First-principles data

Crystal & System & Method & Remark & log10(k$_{rev}$/s⁻¹) at 300 °C, per site at unit coverages \\
\hline
Si$_{2}$H$_{6}$* + Cl* → SiH$_{3}$SiH$_{2}$* + HCl* on Ru(0001) (5.9 Cl/nm² precoverage) & slab area 1.02 × 10⁻¹⁴ cm² per cell & harmonic transition-state theory on r2SCAN+rVV10//rev-vdW-DF2 & the same calculation in rev-vdW-DF2 missed its lab check on clean surfaces' barriers; an adsorbate has partly split; the barrier may be too high, as the path starts above the reactants' lowest state; a lower path, on which other bonds change too, may exist; the barrier may be too low, as DFT didn't follow the whole path & -1.4 \\